[dielectric-dependent range-separated hybrid r²SCAN] S_ad on free-standing ML 2H-MoS2 (remark: a charge is only barely stable): most stable charge state for E_F at midgap = 0.00 e, upper end of the range of stable charges = 1 e, stable charge state, min. = 0.00 e
[HSE06 hybrid DFT] single Se-for-W substitution in a freestanding 2H-WSe2 monolayer strained in plane to ε_xx = ε_yy = −2%: most stable charge state for E_F at midgap = 0.00 e, upper end of the range of stable charges = 1 e, stable charge state, min. = -1 e